DFT results

Hf5Zr3Ti (P-62m) by r²SCAN => bulk modulus 108 GPa
HgGa$_2$Se$_2$(0001) (P-6m2) by r2SCAN+rVV10 => surface energy 0.16 J/m²
Dy$_2$Pt$_2$Pb (P4/mbm) by r²SCAN => phonon-limited resistivity at 300 K along the best direction in r2SCAN 16.99 μΩ cm, ratio of the highest to the lowest resistivity by direction in r2SCAN 1.71, phonon-limited resistivity at 77 K by Ziman's formula in r2SCAN 5.23 μΩ cm, rise of the phonon-limited resistivity with temperature at 300 K in r2SCAN 0.341 % per K, Drude lifetime of the electrons at 300 K 9.2 fs, plasma energy in r2SCAN 4.75 eV
Fe$_5$Co$_2$ (R-3m) by r²SCAN => density 8.19 g/cm³, energy above competing phases -2 meV/atom, cohesive energy 4.83 eV/atom, states at Fermi level 0.29 per eV per atom
VAg$_4$Au$_4$ (I4/mmm) by r²SCAN => largest atomic moment 2.57 μB, magnetisation 0.00 T, size of the spin polarisation at Fermi level 0.00 %, lead of parallel spins over the best other order -38 meV per magnetic atom
ordered CaSnTe$_{1.5}$Se$_{0.5}$ (P4mm) by r2SCAN+rVV10 => volume 30.7 Å³ per atom
Lu$_6$BeI$_{12}$ (R-3) by r²SCAN => energy of formation -1.29 eV per atom
ordered Mg$_{0.5}$Zn$_{0.5}$O (P3m1) by GGA-PBEsol => density 4.27 g/cm³, energy above competing phases 53 meV/atom
LuBO$_3$ (lutetium orthoborate) (Imma) by PBE0 => net moment 0.00 μB per atom
Sc$_4$As$_3$Te (Cmmm) by r2SCAN+rVV10 => ratio of the second-greatest to the greatest of the three principal plasma energies 0.95, share of sunlight that a flat surface absorbs 61 %, transmittance of daylight through a film 10 nm thick 38 %, plasmonic quality −ε1/ε2 at 1064 nm 0.00, reflectance at 1064 nm 33 %, contrast of the reflectance between polarisations at 1064 nm 3 points
Au$_4$Ge$_3$ (I-43d) by GGA-PBEsol => net moment 0.00 μB per atom
LaNb$_4$O$_6$ (P4/mmm) by r²SCAN => energy of formation -2.64 eV per atom
Ti$_3$Mo (Immm) by r²SCAN => spin polarisation of the current, negative for the minority spin 0.00 %, lowest plasma frequency of any direction 3.36 eV, highest plasma frequency of any direction 4.95 eV, resistivity times mean free path 9.0 10⁻¹⁶ Ω m², resistivity times mean free path, along the best axis 6.5 10⁻¹⁶ Ω m², resistivity times mean free path, along the worst axis 14.1 10⁻¹⁶ Ω m²
Sc$_9$Ta$_3$Mo$_8$Ge$_4$Si$_{12}$ (Pm), element: Ge by a learned potential, harmonic, on a structure that the potential relaxed and DFT didn't => lowest optical phonon at Γ (negative if imaginary) by a learned potential 77 cm⁻¹, highest phonon at Γ without the LO shift by a learned potential 423 cm⁻¹, lowest phonon among the waves that double the cell (negative if imaginary) by a learned potential 46 cm⁻¹, most imaginary phonon (negative, or 0 if there is none) by a learned potential 0 cm⁻¹, top of the phonon spectrum by a learned potential 425 cm⁻¹, mean phonon frequency by a learned potential 247 cm⁻¹
ZnTeO$_4$ (P2/c) by r²SCAN => energy of formation -1.25 eV per atom
half-Heusler LuNiBi(111) (F-43m), no spin by r²SCAN (remark: may be polar) => surface energy 1.49 J/m²